[r2SCAN shifted to the HSE06 gap] BaHfH6 (space group P2/c): onset of direct absorption at 1 per μm = 3.78 eV, theoretical onset above band gap = 0.17 eV, onset of direct absorption at 10 per μm = 4.03 eV, direct absorption at 589 nm = 0.00 per μm, efficiency of an ideal solar cell 0.5 μm thick by direct absorption = 0.3 %
[r2SCAN+rVV10 shifted to the HSE06 gap] GeHF5 (space group Cc): onset of direct absorption at 1 per μm = 8.32 eV, theoretical onset above band gap = 0.39 eV, onset of direct absorption at 10 per μm = 8.74 eV, direct absorption at 589 nm = 0.00 per μm, efficiency of an ideal solar cell 0.5 μm thick by direct absorption = 0.0 %
[r2SCAN+U shifted to the HSE06 gap] TlNiInF6 (space group P312): onset of direct absorption at 1 per μm = 5.47 eV, theoretical onset above band gap = 0.38 eV, onset of direct absorption at 10 per μm = 5.68 eV, direct absorption at 589 nm = 0.00 per μm, efficiency of an ideal solar cell 0.5 μm thick by direct absorption = 0.0 %
[r2SCAN shifted to the HSE06 gap] K3Yb(PO4)2 (space group C2/m): onset of direct absorption at 1 per μm = 4.51 eV, theoretical onset above band gap = 0.05 eV, onset of direct absorption at 10 per μm = 4.87 eV, direct absorption at 589 nm = 0.00 per μm, efficiency of an ideal solar cell 0.5 μm thick by direct absorption = 0.0 %
[r2SCAN shifted to the HSE06 gap] CsLa(SO4)2 (space group P2_1/c): onset of direct absorption at 1 per μm = 7.66 eV, theoretical onset above band gap = 0.04 eV, onset of direct absorption at 10 per μm = 7.83 eV, direct absorption at 589 nm = 0.00 per μm, efficiency of an ideal solar cell 0.5 μm thick by direct absorption = 0.0 %
[r2SCAN+rVV10 shifted to the HSE06 gap] C9H6BrClO (space group P2_1/c): onset of direct absorption at 1 per μm = 3.92 eV, theoretical onset above band gap = 0.21 eV, onset of direct absorption at 10 per μm = 4.16 eV, direct absorption at 589 nm = 0.00 per μm, efficiency of an ideal solar cell 0.5 μm thick by direct absorption = 0.1 %
[r2SCAN+U+rVV10 shifted to the HSE06 gap] (H3O)Cr(H5O2)F5·2H2O (space group Pc): onset of direct absorption at 1 per μm = 6.94 eV, theoretical onset above band gap = 1.44 eV, onset of direct absorption at 10 per μm = 6.97 eV, direct absorption at 589 nm = 0.00 per μm, efficiency of an ideal solar cell 0.5 μm thick by direct absorption = 0.0 %
[r2SCAN+U shifted to the HSE06 gap] CoAu2F8 (space group P2_1/c): onset of direct absorption at 1 per μm = 2.90 eV, theoretical onset above band gap = 0.00 eV, onset of direct absorption at 10 per μm = 3.36 eV, direct absorption at 589 nm = 0.00 per μm, efficiency of an ideal solar cell 0.5 μm thick by direct absorption = 5.7 %
[r2SCAN+U+rVV10 shifted to the HSE06 gap] MgNi(OH)2Cl2 (space group P3m1): onset of direct absorption at 1 per μm = 5.42 eV, theoretical onset above band gap = 0.92 eV, onset of direct absorption at 10 per μm = 5.48 eV, direct absorption at 589 nm = 0.00 per μm, efficiency of an ideal solar cell 0.5 μm thick by direct absorption = 0.0 %
[r2SCAN+rVV10 shifted to the HSE06 gap] KS2 (space group I-42d): onset of direct absorption at 1 per μm = 3.19 eV, theoretical onset above band gap = 0.07 eV, onset of direct absorption at 10 per μm = 3.75 eV, direct absorption at 589 nm = 0.00 per μm, efficiency of an ideal solar cell 0.5 μm thick by direct absorption = 2.8 %
[r2SCAN+rVV10 shifted to the HSE06 gap] CaCdI4 (space group C2/m): onset of direct absorption at 1 per μm = 3.45 eV, theoretical onset above band gap = 0.13 eV, onset of direct absorption at 10 per μm = 4.07 eV, direct absorption at 589 nm = 0.00 per μm, efficiency of an ideal solar cell 0.5 μm thick by direct absorption = 1.6 %
[r2SCAN shifted to the HSE06 gap] Li2Ta4O11 (space group R-3c): onset of direct absorption at 1 per μm = 5.22 eV, theoretical onset above band gap = 0.20 eV, onset of direct absorption at 10 per μm = 5.35 eV, direct absorption at 589 nm = 0.00 per μm, efficiency of an ideal solar cell 0.5 μm thick by direct absorption = 0.0 %
[r2SCAN+rVV10 shifted to the HSE06 gap] CsK2HgCl5 (space group Immm): onset of direct absorption at 1 per μm = 4.02 eV, theoretical onset above band gap = 0.81 eV, onset of direct absorption at 10 per μm = 4.69 eV, direct absorption at 589 nm = 0.00 per μm, efficiency of an ideal solar cell 0.5 μm thick by direct absorption = 0.0 %
[r2SCAN shifted to the HSE06 gap] Sr2OsN4 (space group P2_1/m): onset of direct absorption at 1 per μm = 3.11 eV, theoretical onset above band gap = 0.37 eV, onset of direct absorption at 10 per μm = 3.44 eV, direct absorption at 589 nm = 0.00 per μm, efficiency of an ideal solar cell 0.5 μm thick by direct absorption = 3.3 %
[r2SCAN+U shifted to the HSE06 gap] K3CeNb2O8 (space group P-3m1): onset of direct absorption at 1 per μm = 6.16 eV, theoretical onset above band gap = 2.84 eV, onset of direct absorption at 10 per μm = 6.85 eV, direct absorption at 589 nm = 0.00 per μm, efficiency of an ideal solar cell 0.5 μm thick by direct absorption = 0.4 %
[r2SCAN+U shifted to the HSE06 gap] Mg2FeTaO6 (space group R3): onset of direct absorption at 1 per μm = 4.16 eV, theoretical onset above band gap = 0.15 eV, onset of direct absorption at 10 per μm = 4.27 eV, direct absorption at 589 nm = 0.00 per μm, efficiency of an ideal solar cell 0.5 μm thick by direct absorption = 0.0 %
[r2SCAN shifted to the HSE06 gap] ordered K0.5Na0.5PaO3 (space group R3): onset of direct absorption at 1 per μm = 5.50 eV, theoretical onset above band gap = 0.45 eV, onset of direct absorption at 10 per μm = 5.86 eV, direct absorption at 589 nm = 0.00 per μm, efficiency of an ideal solar cell 0.5 μm thick by direct absorption = 0.0 %
[r2SCAN+rVV10 shifted to the HSE06 gap] CsBr4 (space group P2_1/c): onset of direct absorption at 1 per μm = 3.12 eV, theoretical onset above band gap = 0.01 eV, onset of direct absorption at 10 per μm = 3.15 eV, direct absorption at 589 nm = 0.00 per μm, efficiency of an ideal solar cell 0.5 μm thick by direct absorption = 3.3 %
[r2SCAN+rVV10 shifted to the HSE06 gap] LiIn2NpCl6 (space group C2/m): onset of direct absorption at 1 per μm = 3.25 eV, theoretical onset above band gap = 0.35 eV, onset of direct absorption at 10 per μm = 4.55 eV, direct absorption at 589 nm = 0.00 per μm, efficiency of an ideal solar cell 0.5 μm thick by direct absorption = 2.4 %
[r2SCAN shifted to the HSE06 gap] Na4PbO4 (space group P-1): onset of direct absorption at 1 per μm = 2.83 eV, theoretical onset above band gap = 0.02 eV, onset of direct absorption at 10 per μm = 3.20 eV, direct absorption at 589 nm = 0.00 per μm, efficiency of an ideal solar cell 0.5 μm thick by direct absorption = 6.6 %
[r2SCAN+rVV10 shifted to the HSE06 gap] C8H6N2O5W (space group P-1): onset of direct absorption at 1 per μm = 3.62 eV, theoretical onset above band gap = 0.01 eV, onset of direct absorption at 10 per μm = 3.65 eV, direct absorption at 589 nm = 0.00 per μm, efficiency of an ideal solar cell 0.5 μm thick by direct absorption = 0.8 %
[r2SCAN shifted to the HSE06 gap] LiY3GeS7 (space group P6_3): onset of direct absorption at 1 per μm = 3.40 eV, theoretical onset above band gap = 0.28 eV, onset of direct absorption at 10 per μm = 3.82 eV, direct absorption at 589 nm = 0.00 per μm, efficiency of an ideal solar cell 0.5 μm thick by direct absorption = 1.7 %
[r2SCAN+rVV10 shifted to the HSE06 gap] Cs2KBi2Br9 (space group P-3m1): onset of direct absorption at 1 per μm = 3.20 eV, theoretical onset above band gap = 0.09 eV, onset of direct absorption at 10 per μm = 3.49 eV, direct absorption at 589 nm = 0.00 per μm, efficiency of an ideal solar cell 0.5 μm thick by direct absorption = 2.7 %
[r2SCAN+rVV10 shifted to the HSE06 gap] RbOsCl2F6 (space group Pmmn): onset of direct absorption at 1 per μm = 3.81 eV, theoretical onset above band gap = 0.18 eV, onset of direct absorption at 10 per μm = 6.44 eV, direct absorption at 589 nm = 0.00 per μm, efficiency of an ideal solar cell 0.5 μm thick by direct absorption = 0.3 %